Calculated properties

r2SCAN predicts that Ba2Ag15Ga2 (R-3m) has an average Bader volume of Ba of 26.2 Å3, an average Bader volume of Ag of 20.1 Å3 and an average Bader volume of Ga of 19.3 Å3.
r2SCAN gives GdAg2O4 (C2/c) an average Bader volume of Ag of 14.3 Å3, an average Bader volume of Gd of 14.0 Å3 and an average Bader volume of O of 11.9 Å3.
r²SCAN+rVV10 predicts that C13H10Cl5NO (P-1) has an average Bader volume of C of 9.4 Å3, an average Bader volume of H of 6.0 Å3, an average Bader volume of O of 16.5 Å3, an average Bader volume of N of 14.6 Å3 and an average Bader volume of Cl of 27.8 Å3.
r2SCAN gives orthorhombic WCrNiIr (Pmmm, orthorhombic) an average Bader volume of W of 13.9 Å3, an average Bader volume of Cr of 9.6 Å3, an average Bader volume of Ni of 11.2 Å3 and an average Bader volume of Ir of 17.7 Å3.
r²SCAN+rVV10 predicts that K4ZrS4 (P-1) has an average Bader volume of K of 22.7 Å3, an average Bader volume of Zr of 15.3 Å3 and an average Bader volume of S of 42.2 Å3.
r2SCAN predicts that La2Co2PdP4 (P-4m2) has an average Bader volume of La of 19.6 Å3, an average Bader volume of Co of 12.0 Å3, an average Bader volume of Pd of 18.5 Å3 and an average Bader volume of P of 18.8 Å3.
r2SCAN predicts that monoclinic Ag₅Au₆ (C2/m, monoclinic) has an average Bader volume of Ag of 16.2 Å3 and an average Bader volume of Au of 19.6 Å3.
r²SCAN+rVV10 gives monoclinic Sc₆SnTe₅ (C2/m, monoclinic) an average Bader volume of Sc of 12.6 Å3, an average Bader volume of Sn of 37.8 Å3 and an average Bader volume of Te of 38.0 Å3.
r2SCAN predicts that La4TaN5 (I4) has an average Bader volume of La of 20.4 Å3, an average Bader volume of Ta of 11.9 Å3 and an average Bader volume of N of 15.0 Å3.
r2SCAN predicts that orthorhombic NaCuTiO₃ (Pnma, orthorhombic) has an average Bader volume of Na of 8.5 Å3, an average Bader volume of Cu of 16.1 Å3, an average Bader volume of Ti of 7.1 Å3 and an average Bader volume of O of 14.0 Å3.
r2SCAN gives NiAs-type CoS an average Bader volume of Co of 9.5 Å3 and an average Bader volume of S of 16.7 Å3.
r2SCAN gives La(H2PO2)3 (P-1) an average Bader volume of La of 18.1 Å3, an average Bader volume of H of 10.2 Å3, an average Bader volume of P of 4.6 Å3 and an average Bader volume of O of 16.7 Å3.